DFT results

With LAK on r2SCAN geometries, we obtain for an O atom (bonded to 2 In and 1 Zn; 3.38 Å from the defect) at an O vacancy (charge 0; the missing O was bonded to 1 In, 1 Ga and 1 Zn; nearest metals In at 1.8 Å, Zn at 1.9 Å, Ga at 2.3 Å, In at 2.9 Å and In at 3.5 Å) in amorphous form of InGaZnO4 (remark: such values missed their lab check; a learned potential made the glass) a quadrupole coupling C_Q of ¹⁷O of 4.78 MHz.